{"compound": "ordered GaSe0.625S0.375", "space_group": "P3m1, No. 156", "system": "biaxial ε_∥ = -3%, (0001) plane", "method": "PBE+D3(BJ)", "volume per atom [A^3/atom]": 22.3}
{"compound": "ZnMg6O7", "space_group": "R-3m, No. 166", "system": "-1.6% uniaxial strain parallel to [0001]", "method": "PET-OMAD-S+D3(BJ) (machine-learned potential)", "volume per atom [A^3/atom]": 9.1}
{"compound": "Al5Nb3", "space_group": "Pmmm, No. 47", "system": "biaxial ε_∥ = +0.75%, (001) plane", "method": "PET-OMat-S (machine-learned potential)", "volume per atom [A^3/atom]": 16.6}
{"compound": "Mg3CdZn2S6", "space_group": "P3m1", "method": "PBEsol", "volume per atom [A^3/atom]": 21.8}
{"compound": "GaIn3Se3S", "space_group": "P3m1, No. 156", "system": "biaxial ε_∥ = -3%, (0001) plane", "method": "r2SCAN+rVV10", "volume per atom [A^3/atom]": 26.3}
{"compound": "Zr2HfN3", "space_group": "P-3m1, No. 164", "method": "PET-MAD-S 1.6 (machine-learned potential)", "volume per atom [A^3/atom]": 12.0}
{"compound": "AgLaO3", "space_group": "Pm-3m, No. 221", "system": "at 5 GPa", "method": "rSCAN", "volume per atom [A^3/atom]": 13.0}
{"compound": "SnAlMn6C2", "space_group": "P4/mmm, No. 123", "method": "PBEsol", "volume per atom [A^3/atom]": 11.0}
{"compound": "GeSiO4", "space_group": "I-4", "method": "PBE", "volume per atom [A^3/atom]": 15.9}
{"compound": "ordered Al0.5In0.5N", "space_group": "R-3m, No. 166", "system": "+0.75% uniaxial strain parallel to [0001]", "method": "PET-OMat-S (machine-learned potential)", "volume per atom [A^3/atom]": 10.8}
{"compound": "BaPbTi2O6", "space_group": "Pmm2", "method": "AM05+U", "volume per atom [A^3/atom]": 12.7}
{"compound": "ordered Ga1.5Al0.5O3", "space_group": "Cm, No. 8", "system": "+3.6% uniaxial strain parallel to [100]", "method": "PBEsol", "volume per atom [A^3/atom]": 10.4}